Simulation summary

Task: estimate the PBEsol + Boltzmann transport with a constant mean free path result for MgCu2-type SrAl2 in Fd-3m (r2SCAN structure) (remark: the same calculation in r2SCAN missed its lab check).
Answer: apparent carrier density 1/(e·abs(⟨R_H⟩)) at 295 K 1.57 ×10²² cm⁻³ and Hall mobility per nm of mean free path at 295 K 3.08 cm²/(V s)

Task: estimate the DFT (PBEsol) result for molybdenum-site chromium in alpha-moly disilicide (remark: not checked against measurements).
Answer: ΔE^f (hydrostatic, ΔV/V_0 = -1.5%) -91 meV, ΔE^f (hydrostatic, ΔV/V_0 = +1.5%) 86 meV, ΔE_f at -2% biaxial strain in the (001) plane -201 meV, ΔE_f at +2% biaxial strain in the (001) plane 157 meV, ΔE^f (σ ∥ [100], ε = -1%) -35 meV and ΔE^f (σ ∥ [100], ε = +1%) 31 meV

Task: estimate the HSE06 on r²SCAN geometries result for a Zn atom (bonded to 4 O; 2.47 Å from the defect) at interstitial H (charge -1; as H on metal; nearest metals Zn at 1.6 Å, In at 2.0 Å, Zn at 2.5 Å, Zn at 2.5 Å and Ga at 3.0 Å) in a-InGaZnO4 (remark: such values missed their lab check; a learned potential made the glass; usually not the lowest form at this charge).
Answer: ⁶⁷Zn C_Q 18.8 MHz

Q: What does transition-state theory on r²SCAN+rVV10 give for MoCl5 adsorbed on a full inhibitor layer of 1,2,4-triazole (bound by triazole + OH* → C2H2N3* + H2O; 2.7 per nm²) on amorphous Al2O3 surface bearing 7.2 OH groups per nm² (1.11 nm² cell) (remark: not checked against measurements; one patch of a glass that a learned potential made; the slab has a lower form; with estimated vibrations)?
A: The E_a(molecular desorption, 400 °C) in the Arrhenius rate law is 1.70 eV, the log10 of the attempt frequency for molecular desorption in s⁻¹ at 400 °C is 17.8, the log10(k_des/s⁻¹) for molecular desorption at 250 °C is 1.4, the log10(k_des/s⁻¹) for molecular desorption at 400 °C is 5.1 and the log10(k_des/s⁻¹) for molecular desorption at 550 °C is 7.4.

Q: What does r²SCAN+rVV10 give for a free-standing (011) film of 5 cation layers cut from polar orthorhombic (Pca21) HfO2 (polar axis c, bare) (remark: the same calculation in HSE06 missed its lab check; the k-mesh can miss a band edge)?
A: The ionization energy (IE) from the bulk VBM at the face with positive polarization charge is 5.61 eV and the IP (bulk VBM, P⁻ surface) is 7.16 eV.

Task: estimate the ωB97M-V/SMD//B3LYP-D4 result for the first transition state in the aqueous cleavage of the Si-O bond of Si(OH)2F-OSi(OH)3 (a cluster model of SiO2) by HF with H3O⁺ (3 further explicit waters, etchant at 1 mol/L, its parts already together, associative path; at this point: Si-F forms and H transfer).
Answer: Wiberg bond order between the central Si and the leaving O 0.69, IAO charge on the central Si atom 1.98 e, charge of the departing O atom in the intrinsic atomic orbital basis -1.02 e and forming-bond Si–F Wiberg index 0.20

Task: estimate the r²SCAN+rVV10 on rev-vdW-DF2 geometries result for an ordered monolayer of the alkyne C20H38 (R-C≡CH → RCC* + ½ H2, R = octadecyl) on adsorbate-free Cu(100) surface (5.26 molecules per nm², 2 per cell) (remark: not checked against measurements).
Answer: reaction energy per molecule relative to the uncoated surface and gas-phase molecules (negative = favorable) -2.81 eV and substrate work function before coating 4.66 eV

Task: estimate the r²SCAN+rVV10 result for AlCl3 adsorbed on a free monolayer of WS2 (coverage 0.72 per nm², intact) (remark: not checked against measurements; counts from the monomer, though the vapour can be largely dimers).
Answer: ΔE_ads (negative means binding) -0.72 eV

Q: What does HSE06 hybrid DFT give for interstitial O in amorphous In-Ga-O with an In/Ga atomic ratio of 1/2 (at a site where it rests at charge 0 as a peroxide ion, with O bonded to Ga at 1.88 Å, Ga at 2.12 Å, and O bonded to Ga at 2.00 Å, Ga at 2.01 Å) (remark: a learned potential made the glass; not checked against measurements, and a related check on crystals missed; one site in one model; includes a lasting rearrangement of the glass)?
A: The charge-state transition level (0/2−) referenced to the VBM is 1.52 eV.

Q: What does rev-vdW-DF2 give for the reaction of adsorbed cyclo[C(C(CH2)2)CHCHC(CH3)CHCH] with adsorbed O to adsorbed cyclo[C(C(CH2)2)CCHC(CH3)CHCH] and OH on Ru(10-15) (remark: this method missed its lab check)?
A: The activation energy E_a (reference: reactants adsorbed separately) is 1.70 eV.

Task: estimate the ωB97X-D3(BJ) result for gaseous InH2(tBu)⁺ (doublet, cation of: (tert-butyl)dihydridoindium).
Answer: Hirshfeld charge of the indium atom 0.72 e, stockholder (Hirshfeld) charge on each H atom attached solely to the central In -0.06 e, Hirshfeld charge on the tert-butyl group 0.40 e, Hirshfeld spin population on the In atom 0.17, spin population (Hirshfeld) of each terminal hydrogen attached to the central indium 0.03 and Hirshfeld spin population on the tert-butyl ligand 0.78

Q: What does rev-vdW-DF2 give for CH3C(CH3)NCCH3(ads) → CH3C(CH2)NCCH3(ads) + H(ads) on Si-terminated CoSi2(111) (remark: not checked against measurements)?
A: The reaction energy for separately adsorbed reactants and products is 0.18 eV.

Task: estimate the DFT-LDA result for a bilayer of H-MoSTe (S-Mo-Te from the bottom) on MoSe2 in AbA BcB stacking (sites lettered from the bottom, anions in capitals, strained to a common lattice) (remark: not checked against measurements).
Answer: interlayer separation measured between the facing planes of atoms 2.858 Å, electrostatic potential offset between vacuum plateaus (top minus bottom) 1221.8 mV, interlayer shear mode (SM) frequency for rigid layers 22.6 cm⁻¹ and interlayer breathing mode frequency in the rigid-layer approximation 32.9 cm⁻¹

Task: estimate the r²SCAN on r²SCAN+rVV10 geometries result for an O atom (in C2H5O; bonded to C, and to Si of the surface) of reacted Si(OEt)4 (split into C6H15O3Si (on O) and C2H5O (on Si)) on dehydrated a-SiO2 surface carrying free OH groups (1.4 per nm²) alongside strained, exposed Si atoms (coverage 0.69 per nm²) (remark: one small patch, and a learned potential made the glass; the surface is metastable, as it has a lower form; other products may be lower).
Answer: Bader effective charge of oxygen in the ground state -1.40 e, Bader charge on O in the core-hole state, including the charge of the hole -0.80 e and gain in QTAIM electron population of the adsorbate due to the core hole (exaggerates the charge transfer) 0.15

Task: estimate the ωB97X-D3(BJ) result for gaseous SiH3(OAc) (name: (acetato)silane).
Answer: Hirshfeld charge of the silicon atom 0.40 e, stockholder (Hirshfeld) charge on each H atom attached solely to the central Si -0.07 e and Hirshfeld charge on the acetato ligand -0.19 e

Q: What does RPBE + Boltzmann transport with electron-phonon scattering give for K in Cmcm (axes a < b < c) (remark: the same calculation in r2SCAN missed its lab check on Hall coefficients for a constant mean free path; in the main functional it relaxed into a higher symmetry)?
A: The ordinary Hall coefficient R_0 at 295 K in a weak field parallel to a (negative for electron-like carriers) is -5.05 ×10⁻¹⁰ m³/C, the ordinary Hall coefficient R_0 at 295 K in a weak field parallel to b (negative for electron-like carriers) is -5.05 ×10⁻¹⁰ m³/C, the low-field ordinary R_H (295 K, H ∥ c) is -5.04 ×10⁻¹⁰ m³/C, the directional mean of the ordinary Hall coefficient for ω_cτ ≪ 1 at 295 K (R_H < 0 for electrons) is -5.05 ×10⁻¹⁰ m³/C and the phonon-limited Hall mobility at 295 K from direction-averaged transport coefficients is 74 cm²/(V s).

Q: What does RPBE//rev-vdW-DF2 give for SiHI adsorbed on Co/Si-terminated CoSi(100) (remark: the same calculation in rev-vdW-DF2 missed its lab check; a bond is so stretched that an adsorbate may be little more than its pieces)?
A: The formation energy referenced to gas-phase SiH4, HI and H2 is -1.41 eV.

Q: What does r2SCAN meta-GGA give for Ti at the Σ3 (111)[1-10] symmetric tilt grain boundary in bcc Mo (one solute atom per 0.69 nm²) (remark: only its sign was checked against measurements)?
A: The ΔW_sep per solute atom (Rice-Wang), solute at the most stable site of either fracture surface, negative for embrittlement is -0.20 eV and the change in ideal work of separation per area, solute in its most stable free-surface site on either side is -0.05 J/m^2.

Q: What does LAK ΔSCF on r²SCAN geometries give for an O atom (neighbours In at 2.13 Å (which has 6 O), In at 2.16 Å (6 O), In at 2.17 Å (6 O), In at 2.35 Å (6 O); 2.87 Å from the defect) at interstitial H (charge -1; as H on metal; nearest metals In at 1.8 Å, In at 2.2 Å, In at 2.5 Å, In at 3.0 Å and In at 3.2 Å) in amorphous indium-gallium oxide (2:1 In:Ga) (remark: not checked against measurements; a learned potential made the glass; usually not the lowest form at this charge; includes a lasting rearrangement of the glass; without the cell's charged background, about 0.2 eV higher per unit of positive charge)?
A: The O 1s chemical shift in binding energy, referenced to the average of all O sites in the defect-free film is -0.02 eV.

Q: What does scalar-relativistic r²SCAN give for an isolated pair of neutral Hg and Pb atoms (lowest electronic state found, relative to the separate atoms) (remark: not checked against measurements; lacks spin-orbit coupling, which matters here)?
A: The V(r = 1.2 Å) is 176.7 eV, the V(r = 1.3 Å) is 116.3 eV, the V(r = 1.4 Å) is 76.10 eV, the V(r = 1.5 Å) is 49.62 eV, the V(r = 1.6 Å) is 32.29 eV and the V(r = 1.8 Å) is 13.41 eV.

Task: estimate the PBEsol + transition-state theory with r²SCAN vibrations result for Si on Ni's site paired with one Ni vacancy in Ni2Si in Pnma (remark: the same calculation in r2SCAN missed its lab check on diffusion in compounds).
Answer: log₁₀ of the defect's own diffusivity parallel to a (cm²/s, not multiplied by defect concentration) at 300 °C -14.7

Task: estimate the DFT (PBEsol) result for the (5 5 -1) face of cubic ruthenium monoaluminide in Pm-3m (unreconstructed, vicinal to (110), second lowest-energy edge termination in PBEsol at midway chemical potentials, whose least coordinated atom is Ru with 7 neighbours, with 0.5 fewer Al atoms per period than the crystal and its terraces would have) (remark: not checked against measurements).
Answer: work function φ 4.81 eV

Task: estimate the r²SCAN-D4//ωB97X-D3(BJ) result for the gas-phase dissociative electron attachment e⁻ + Ir(MeCp)(C2H4)2 → Ir(C2H4)2 + MeCp⁻ (remark: not checked against measurements).
Answer: 0 K thermochemical threshold energy 2.04 eV

Q: What does ωB97X-D3(BJ) give for gaseous H2SO4⁺ (doublet, cation of: sulfuric acid)?
A: The shortest S–O bond length is 1.456 Å, the largest bond distance r(S–O) is 1.513 Å and the r(O–H) is 0.980 Å.